| Crystal | Symmetry | System | Theory | Remark | rms displacement u$_{rms}$ of atoms from their lattice sites [Å] | Greatest principal strain in any simulation cell with respect to the perfect crystal of equal volume, uncertain by ≤2 points [%] |
|---|---|---|---|---|---|---|
| orthorhombic titanium disilicide (TiSi$_2$) | Fddd | Pd randomly substituted for Ti, defect-to-lattice-site ratio 11.9:100, corresponding to 36% of the titanium positions | PBEsol | - | 0.16 | 2.3 |
| orthorhombic nickel monosilicide (NiSi) | Pnma | Sb randomly substituted for Si, defect-to-lattice-site ratio 3.1:100, corresponding to 6% of the silicon positions | PBEsol | - | 0.08 | 1.5 |
| tetragonal Ru$_2$Al$_3$ | I4/mmm | Cl randomly substituted for Al, defect-to-lattice-site ratio 6.0:100, corresponding to 10% of the aluminum positions | PBEsol | - | 0.12 | 1.4 |
| cubic rhodium aluminide (RhAl) | Pm$\bar{3}$m | Cl randomly substituted for Rh, defect-to-lattice-site ratio 11.8:100, corresponding to 24% of the rhodium positions | PBEsol | the lattice partly rebuilt itself on relaxing; a cell changed shape, which a film might not allow; not fully relaxed | 0.60 | 7.4 |
| cubic trimolybdenum silicide (Mo$_3$Si) | Pm$\bar{3}$n | F randomly substituted for Mo, defect-to-lattice-site ratio 6.2:100, corresponding to 8% of the molybdenum positions | PBEsol | many defects may have changed form on relaxing | 0.26 | 1.1 |
| cubic cobalt monosilicide (CoSi) | P2$_1$3 | random distribution of silicon vacancies, defect site fraction 6.2/100 overall, 12% on Si sites, spin-polarized with FM initial guess | PBEsol | not fully relaxed | 0.07 | 0.2 |
| cubic tungsten (W) | Im$\bar{3}$m | Hf randomly substituted for W, c = 12.0/100 per lattice site | PBEsol | - | 0.05 | 0.2 |
| hexagonal ruthenium (Ru) | P6$_3$/mmc | Mg randomly substituted for Ru, c = 6.2/100 per lattice site | PBEsol | - | 0.05 | 0.4 |
| cubic tantalum (Ta) | Im$\bar{3}$m | Ti randomly substituted for Ta, c = 25.0/100 per lattice site | PBEsol | - | 0.03 | 0.4 |
| cubic rhodium (Rh) | Fm$\bar{3}$m | Cl randomly substituted for Rh, c = 2.9/100 per lattice site | PBEsol | - | 0.09 | 0.1 |
| monoclinic CuAl | C2/m | F randomly substituted for Cu, defect-to-lattice-site ratio 6.0:100, corresponding to 12% of the copper positions | PBEsol | many defects may have changed form on relaxing | 0.41 | 0.8 |